Computed values

Sr₈Sb₅Te (space group I4̄, No. 82), point defect Bi(Sb) (site 1 of 2), sublattice concentration 1/10 by r2SCAN+SOC -> density of electronic states g(E) within roughly 0.4 eV on either side of the Fermi level 0.452 states/eV per atom
Cd2Hg3Zn2Te7 (space group Cm), Se substituting for Te (site 3 of 7), 1 in 21 by r2SCAN meta-GGA -> computed gap between the highest occupied and lowest unoccupied levels 0.169 eV
InAt₃ (space group C2/m, No. 12), atomically thin sheet, thickness of 2 layers by DFT-LDA (remark: doubtful) -> conduction-band effective mass 0.20 m₀
BeHgZn2S4 (space group R3m), (11-20) surface, 5.6 Å film by DFT (PBEsol) -> E_surf 0.39 J/m^2
(1 0 0) TlSe-type In₀.₅Ga₀.₅Se surface, 4.1 Å thick film by HISS (remark: doubtful: it includes the strain energy of another functional's geometry) -> E_surf 0.27 J/m^2
(1 0 0) PdZn₃ surface (space group I4/mmm, No. 139), 7.4 Å thick film by r2SCAN meta-GGA -> computed E_gap 0.00 eV
(1 0 0) Ba₂ThAg₂Se₅ surface (space group C2/m, No. 12), 12.7 Å thick film by HSE06 hybrid DFT -> average distance from each atom to its closest neighbor 2.765 Å, slab thickness between the outermost nuclei 10.71 Å, shortest interatomic distance 2.605 Å
Y4SiSeS2 (space group P2/m), Lu substituting for Y (next to 3 S, 1 Se and 2 Si), 1 in 16 by HSE06 hybrid DFT -> energy of substitution 0.32 eV